DFT results

rev-vdW-DF2 run on SiH3SiH2 adsorbed on (CH3)3CN-precovered Mo(110) with 1.7 (CH3)3CN per nm², A = 1.75 nm² finished: shortest bond from adsorbate Si to surface Mo = 2.51 Å, shortest bond from adsorbate H to surface Mo = 1.87 Å, longest Si-H bond length within the adsorbate = 1.72 Å, Si-Si bond length within the adsorbate = 2.35 Å
rev-vdW-DF2 run on SiF adsorbed on Si-terminated Mo3Si(110) finished: shortest bond from adsorbate Si to surface Mo = 2.49 Å, shortest bond from adsorbate Si to surface Si = 2.49 Å, F-Si bond length within the adsorbate = 1.61 Å
rev-vdW-DF2 run on SiH3 on Si-terminated Mo5Si3(110) finished: shortest bond from adsorbate Si to surface Mo = 2.48 Å, shortest bond from adsorbate H to surface Mo = 1.85 Å, longest Si-H bond length within the adsorbate = 1.63 Å
rev-vdW-DF2 run on SiF2CH3 adsorbed on tetragonal MoSi2(110) with mixed Mo/Si termination finished: shortest bond from adsorbate Si to surface Mo = 2.57 Å, C-H bond length within the adsorbate = 1.10 Å, C-Si bond length within the adsorbate = 1.88 Å, Si-F bond length within the adsorbate = 1.64 Å